DFT results

IrH(CO)3(ads) → Ir(CO)3(ads) + H(ads) on the Ir(111) surface
functional: rev-vdW-DF2
remark: this method puts whole depositions too far uphill
ΔEr (each adsorbed species calculated separately): -0.15 eV

In- and Nb-codoped o-ZrO2 (Pca2₁), In at 12.5% and Nb at 12.5% of the cation sublattice, 0 GPa, one Zr24In4Nb4O64 quasirandom supercell, lowest of the unconstrained ferroelectric switching paths found, 32 formula units
functional: DFT-r2SCAN
remark: not checked against measurements
polarization reversal barrier: 21.9 meV per formula unit

4H-SiC in P63mc, vacancy of Si next to interstitial F, 4H polytype, charge -2, spin 1/2, on the quasi-cubic site of Si, about Cs symmetry, nucleus: F with 1 C at 1.42 Å, part of the defect, 2.37 Å from the atom with the most spin
functional: PBEsol on HSE06 geometries
N↑ − N↓ in the atom's Voronoi cell: 0.044 electrons

amorphous SiO2 with 4.1 OH/nm², reaction [C5H9O2]* + MoO2Cl2 → Cl* + [C5H9O2]MoO2Cl at a full inhibitor layer of pivalic acid (bound by tBuCOOH + OH* → C5H9O2* + H2O; 2.8 per nm²), less one molecule per cell,, 1.45 nm² supercell
functional: ωB97M-V//r2SCAN+rVV10
remark: not checked against measurements; one patch of a glass that a learned potential made; the slab has a lower form
transition-state energy relative to the separated reactants: 0.98 eV
activation barrier from the adsorbed state: 1.69 eV
ΔEr for forming the adsorbed products from the non-interacting reactants: 0.47 eV
E(separated products) − E(separated reactants): 0.45 eV

OH/H-terminated Si(100)-(2×1) (one of each per dimer, all OH on the same side of the dimer row), C atom (in a molecule with no bond to the surface; bonded to 2 O and C) of intact adsorbed acetic acid, at a coverage of 0.85/nm²
functional: PBEsol ΔSCF on r2SCAN+rVV10 geometries
remark: not checked against measurements; at best metastable, as a reacted form is lower; less sure, as electrons probably drifted into a level that the hole pulls down; a charge-transfer final state, so the main line may lie higher
C 1s core-electron binding energy shift (ΔCEBE) relative to C bound to 2 O and C in an isolated AcOH molecule: -2.34 eV

bixbyite indium oxide, substitutional H impurity at the O site (H_O)
functional: DFT-HSE06
remark: a further charge may be stable; this method missed its lab check
highest stable charge q: 1 e
lowest stable defect charge state: 0.00 e

underdense amorphous InGaZnO4 of density 4.75 g/cm³, O atom (bonded to 2 In, 1 Ga and 1 Zn; 3.10 Å from the defect) at an O vacancy holding one H (charge -1; as H on metal; the missing O was bonded to 1 In, 1 Ga and 2 Zn; nearest metals Zn at 1.7 Å, Ga at 2.0 Å, Zn at 2.3 Å, In at 2.5 Å and Zn at 3.2 Å)
functional: DFT-r2SCAN
remark: not checked against measurements; a learned potential made the glass; it may ionize in a larger cell; metals trap two of the electrons, and in HSE06 such forms are almost never as stable as charge +1; without the cell's charged background, about 0.2 eV higher per unit of positive charge; with the core hole its sign may differ
initial-state ΔBE(O 1s) vs. the O mean in the defect-free film: 0.03 eV
initial-state O 1s core-level binding energy shift relative to the same atom in the defect-free structure: 0.13 eV

aminated monoclinic HfO2(001), with 3.8 bridging NH2 and 3.8 bridging OH per nm², band of the rock of NH2 bonded to two Hf (4 modes per cell), cell area 1.1 nm²
functional: rev-vdW-DF2
remark: not checked against measurements
IIR per cell (E ⊥ surface): 0.9 km/mol

the aqueous cleavage of the Si-O bond of SiF2-O in the ring SiF2O(SiH2O) (a cluster model of strained SiO2) by acid hydrolysis with H3O⁺, 3 further explicit waters, etchant at 1 mol/L, associative path
functional: DLPNO-CCSD(T)/CBS//B3LYP-D4 plus ωB97M-V/SMD solvation
remark: this method missed its lab check; probably too high, as the hydronium must stay beside the bond
reactant-complex free energy at 25 °C, referenced to the free reactants: 35.2 kJ/mol
Gibbs free energy of the intermediate (adduct) relative to the separated reactants at 25 °C: 7.1 kJ/mol
product-complex free energy at 25 °C, referenced to the free reactants: -75.3 kJ/mol

Sc-doped wurtzite AlN with Sc on 50% of cation sites, filling adjacent (0001) planes one after another, fully relaxed Al24Sc24N48 supercell
functional: r2SCAN+rVV10
mean Z*⊥(Sc), perpendicular to c: 3.21 e
mean c-axis Born effective charge of Sc: 2.89 e
mean Z*⊥(Al), perpendicular to c: 2.58 e
mean c-axis Born effective charge of Al: 2.97 e
mean Z*⊥(N), perpendicular to c: -2.90 e
mean c-axis Born effective charge of N: -2.93 e

single gas-phase pair of neutral F and Ru atoms, energies in the center-of-mass system, collision at zero impact parameter, lowest state found
functional: scalar-relativistic PBE0
remark: not checked against measurements
apsis of the collision at 1 eV: 1.421 Å
apsis of the collision at 3 eV: 1.369 Å
apsis of the collision at 10 eV: 1.252 Å
apsis of the collision at 30 eV: 1.083 Å
apsis of the collision at 100 eV: 0.854 Å
apsis of the collision at 300 eV: 0.657 Å

MoO2Cl2 on Si-terminated tetragonal MoSi2(112) with 4.8 preadsorbed Cl atoms per nm², surface cell area 1.24 nm²
functional: optB88-vdW//rev-vdW-DF2
remark: the same calculation in rev-vdW-DF2 missed its lab check on clean surfaces; the surface itself rearranges; the layer rearranges into a higher form than its reference, and a lower one may exist
adsorption energy E_ads (negative = bound): -1.62 eV